B3GaIn2N3P3 [No. 157]; PBEsol (remark: doubtful: it includes the strain energy of another functional's geometry); energy of mixing ΔE_mix (reference states: InBNP and GaBNP, both in space group P3m1) -0.532 meV atom⁻¹
pseudobrookite-type trititanium pentoxide(001), 14.6 Å slab; PBE (remark: doubtful: it includes the strain energy of another functional's geometry); surface energy 0.95 J/m^2